DFT results

Formula; System; Functional; Remark; Result
Si(100)-(2×1) surface with every surface dimer terminated by one H per atom; etch step (*Si)2(*SiH)SiH + HF(g) + HF(g) → (*Si)2(*SiH)SiF + HF(g) + H2(g) (HF replacing H, with a second HF as the proton's relay), 1.18 nm² cell; RPBE//r2SCAN+rVV10; not checked against measurements; "co-adsorption energy of both molecules before reaction (negative if bound) -0.01 eV; reaction energy (from the separated reactants to the separated products) -0.85 eV; reaction energy (from the separated reactants to the adsorbed products, before desorption) -0.87 eV; desorption energy of both gaseous products 0.02 eV"
Ge(110), with one H on each top Ge atom; etch step (*Ge)(*GeH)2GeH + HF(g) + HF(g) → (*Ge)(*GeH)2GeF + HF(g) + H2(g) (HF replacing H, with a second HF as the proton's relay), 1.36 nm² cell; HSE06-D3(BJ)//r2SCAN+rVV10; not checked against measurements; "co-adsorption energy of both molecules before reaction (negative if bound) -0.47 eV; reaction energy (from the separated reactants to the separated products) -0.23 eV; reaction energy (from the separated reactants to the adsorbed products, before desorption) -0.70 eV; desorption energy of both gaseous products 0.46 eV"
α-cristobalite SiO2(101) surface with a coverage of 4.9 F/nm²; etch step (*O)3SiF + HF(g) + H2O(g) → (*O)2SiF2 + *OH + H2O(g) (HF breaking the Si-O back bond, with H2O as the proton's relay), 1.63 nm² cell; r2SCAN+rVV10; not checked against measurements; "co-adsorption energy of both molecules before reaction (negative if bound) -0.98 eV; reaction energy (from the separated reactants to the separated products) 0.03 eV; reaction energy (from the separated reactants to the separated products, at the best site found) -0.40 eV; reaction energy (from the separated reactants to the adsorbed products, before desorption) -0.61 eV"
Si0.5Ge0.5(100)-(2×1), with one H on each dimer atom; "etch step (*Ge)2GeF2 + HF(g) + H2O(g) → (*Ge)GeF3 + *GeH + H2O(g) (HF breaking the Ge-Ge back bond, with H2O as the proton's relay; once the site has reacted with 1 HF), 1.22 nm² cell"; RPBE//r2SCAN+rVV10; "not checked against measurements; one random arrangement of the alloy"; "co-adsorption energy of both molecules before reaction (negative if bound) -0.16 eV; reaction energy (from the separated reactants to the separated products) 0.33 eV; reaction energy (from the separated reactants to the adsorbed products, before desorption) 0.29 eV; desorption energy of the gaseous product 0.04 eV"
fluorinated α-Al2O3(0001), with 15.3 bridging F per nm²; etch step *AlF3 + *O + HF(g) + HF(g) → *AlF3-F + *O-H + HF(g) (HF splitting its H-F bond over AlF3 and O, with a second HF as the proton's relay), 1.37 nm² cell; rev-vdW-DF2//r2SCAN+rVV10; not checked against measurements; co-adsorption energy of both molecules before reaction (negative if bound) -0.47 eV
non-crystalline Si3N4 with surface concentrations [NH2] = 4.3 nm⁻² and [NH] = 4.3 nm⁻²; etch step (*N)3Si(NH2) + HF(g) + H2O(g) → (*N)3SiF + H2O(g) + NH3(g) (HF replacing NH2, with H2O as the proton's relay), at the Si that starts bonded to N at 1.72, N at 1.75, N at 1.77 and N at 1.77 Å, whose 1.72 Å bond breaks, 1.16 nm² cell; rev-vdW-DF2//r2SCAN+rVV10; "not checked against measurements; one patch of a glass that a learned potential made; one site of one small amorphous model; the surface is metastable, as it has a lower form"; co-adsorption energy of both molecules before reaction (negative if bound) -1.58 eV